First-principles data

r2SCAN gives interstitial Cl in BN in F-43m (charge +1) (remark: rough, as a distortion around the defect is nearly unstable) a radial force constant of the shortest Cl–B pair of 40.8 eV/Å² and a harmonic chlorine–nitrogen stretch constant for the 2 closest nitrogen atoms of 15.7 eV/Å².